r2SCAN run on Y3SiS2 (space group Immm, No. 71) finished: RMS Fermi velocity vF,rms = 7.39 10⁵ m/s, plasma frequency along the a axis = 3.70 eV, plasma frequency ωp along b = 4.46 eV, Drude plasma frequency for E ∥ c = 3.99 eV
r2SCAN run on ScZrPt6 (space group P4/mmm) finished: RMS Fermi velocity vF,rms = 4.32 10⁵ m/s, plasma frequency along the a axis = 3.59 eV, plasma frequency ωp along b = 3.59 eV, Drude plasma frequency for E ∥ c = 3.28 eV
r2SCAN run on KNb4O4F2 (space group P4/mmm) finished: RMS Fermi velocity vF,rms = 5.47 10⁵ m/s
r2SCAN run on titanium ruthenium phosphide TiRu6P4 (space group P-6m2, No. 187) finished: RMS Fermi velocity vF,rms = 3.13 10⁵ m/s, plasma frequency along the a axis = 1.76 eV, plasma frequency ωp along b = 1.76 eV, Drude plasma frequency for E ∥ c = 3.99 eV
r2SCAN run on Ir2TiAl intermetallic (space group I4/mmm, No. 139) finished: RMS Fermi velocity vF,rms = 7.61 10⁵ m/s, plasma frequency along the a axis = 1.30 eV, plasma frequency ωp along b = 1.30 eV, Drude plasma frequency for E ∥ c = 8.22 eV
r2SCAN run on ScHf3 intermetallic (space group P63/mmc, No. 194) finished: RMS Fermi velocity vF,rms = 3.69 10⁵ m/s, plasma frequency along the a axis = 3.08 eV, plasma frequency ωp along b = 3.08 eV, Drude plasma frequency for E ∥ c = 3.31 eV
r2SCAN run on MoAlSi (space group P3212) finished: RMS Fermi velocity vF,rms = 2.92 10⁵ m/s, plasma frequency along the a axis = 2.43 eV, plasma frequency ωp along b = 2.43 eV, Drude plasma frequency for E ∥ c = 3.84 eV
r2SCAN run on scandium zirconium nitride ScZr4N4 (space group I4/m, No. 87) finished: RMS Fermi velocity vF,rms = 4.75 10⁵ m/s, plasma frequency along the a axis = 3.68 eV, plasma frequency ωp along b = 3.68 eV, Drude plasma frequency for E ∥ c = 4.85 eV
r2SCAN run on LuNiGa2 intermetallic (space group Cmcm, No. 63) finished: RMS Fermi velocity vF,rms = 5.69 10⁵ m/s, plasma frequency along the a axis = 5.06 eV, plasma frequency ωp along b = 4.02 eV, Drude plasma frequency for E ∥ c = 3.45 eV
r2SCAN run on Sc4SbS3 (space group P63/mmc, No. 194) finished: RMS Fermi velocity vF,rms = 3.94 10⁵ m/s, plasma frequency along the a axis = 4.04 eV, plasma frequency ωp along b = 4.04 eV, Drude plasma frequency for E ∥ c = 1.63 eV
r2SCAN run on CuZnGa4 intermetallic (space group I4/mcm, No. 140) finished: RMS Fermi velocity vF,rms = 10.80 10⁵ m/s, plasma frequency along the a axis = 6.26 eV, plasma frequency ωp along b = 6.26 eV, Drude plasma frequency for E ∥ c = 7.62 eV
r2SCAN run on Ir3Au intermetallic (space group R-3m, No. 166) finished: RMS Fermi velocity vF,rms = 5.97 10⁵ m/s
r2SCAN run on L21 ScAg2In finished: RMS Fermi velocity vF,rms = 6.48 10⁵ m/s, plasma frequency along the a axis = 4.74 eV, plasma frequency ωp along b = 4.74 eV, Drude plasma frequency for E ∥ c = 4.74 eV
r2SCAN run on 211 MAX phase Nb2AlC finished: RMS Fermi velocity vF,rms = 5.71 10⁵ m/s, plasma frequency along the a axis = 5.57 eV, plasma frequency ωp along b = 5.57 eV, Drude plasma frequency for E ∥ c = 2.43 eV
r2SCAN run on Hf7N8 (space group P-1) finished: RMS Fermi velocity vF,rms = 7.37 10⁵ m/s, plasma frequency along the a axis = 4.72 eV, plasma frequency ωp along b = 4.31 eV, Drude plasma frequency for E ∥ c = 5.31 eV
r2SCAN run on Ti3C2N (space group Immm, No. 71) finished: RMS Fermi velocity vF,rms = 6.59 10⁵ m/s, plasma frequency along the a axis = 5.26 eV, plasma frequency ωp along b = 5.68 eV, Drude plasma frequency for E ∥ c = 5.09 eV